Simulation summary

initially bare Si(111), with adatoms and rest atoms (2×2), then modified (added H: 15.6 per nm²), recoil ejection of SiH3 from the surface, 3.928 eV of recoil energy imparted along the outward normal to the entire SiH$_{3}$ moiety, attached via 1 Si–Si bond with its Si lying 0.73 Å beneath the topmost atom, 1.54 nm² simulation cell, 0 K, single run
functional: r2SCAN molecular dynamics
strongest force attracting the SiH$_{3}$ species back towards the surface: 2.10 eV/Å
outward normal displacement Δz of SiH$_{3}$ at the force maximum: 0.76 Å
emission angle θ with respect to the surface normal as the SiH$_{3}$ comes clear: 12 degrees
lateral kinetic energy of SiH$_{3}$ as it clears the surface: 0.01 eV
rovibrational kinetic energy of SiH$_{3}$ as it clears the surface: 0.00 eV
total kinetic energy of the slab atoms at the moment the SiH$_{3}$ comes clear: 0.22 eV